DFT results

DFT-PBEsol run on AuAl (space group P21/m), O at a vacancy of Au near Au on Al's site, replacing one 2e Al atom whose nearest neighbor is Au at 2.61 Å, cell with β = 92° (remark: not checked against measurements; may depend on the cell's size) finished: formation energy relative to that of interstitial O next to a vacancy of Al, vacancy on the 2e Al site whose nearest neighbor is Au at 2.61 Å = -1.43 eV